Simulation summary

Compound	Symmetry	System	Functional	Bulk modulus [GPa]
HfSnSe4	P-3m1	-	r2SCAN+rVV10	33
trigonal SnSi5	P3m1	constrained to the GeSi5 lattice	PET-MAD-S 1.6 (machine-learned potential)	109
InGaSb2	P3m1	-	SevenNet-l3i5+D3(BJ) (machine-learned potential)	40
monoclinic HfSnS4	P2_1/c	-	PET-OMat-S (machine-learned potential)	61
In3GaP4	Amm2	-	PET-OMat-S (machine-learned potential)	62
tetragonal Al3As2Sb	I-4m2	-	PET-OMAD-S (machine-learned potential)	60
AuCu3-type YTl3	Pm-3m	-	PBEsol	59
rhombohedral Li2SbNbO6	R-3	-	MACE-MPA-0 (machine-learned potential)	132
Nb3Co2Ni2Si5	Pmm2	-	MACE-MPA-0 (machine-learned potential)	164
cubic ordered InSb0.25As0.75	P-43m	-	PET-MAD-S 1.6 (machine-learned potential)	52
tetragonal ordered In0.5Ga0.5N	P-4m2	-	rev-vdW-DF2	144
tetragonal Ga5InN6	P4/mmm	-	PBEsol	211